According to PBE+rVV10L, Nb2SeTe3 (P3m1) has a density of states within about 0.2 eV of the Fermi energy of 1.056 states/eV per atom.
At the r2SCAN level, FePdSi4 (R-3m) (-2.25% biaxial strain in the (0001) plane) shows a density of states within about 0.2 eV of the Fermi energy of 0.273 states/eV per atom and an average in-plane stress (tensile positive) of -7.891 GPa.